{"formula": "Si3Te2S", "sg": "P-3m1", "xc": "HSE06", "calculated band-gap energy [eV]": 0.00}
{"formula": "C1 Mg1 Na3 O7 P1", "sg": "P21/m", "xc": "r²SCAN+U", "calculated band-gap energy [eV]": 5.35}